Simulation summary

formula & symmetry & theory & cell volume per atom [Å3/atom] \\
\hline
Co$_{8}$Ga$_{7}$Ge$_{5}$ & P3m1 & r²SCAN & 13 \\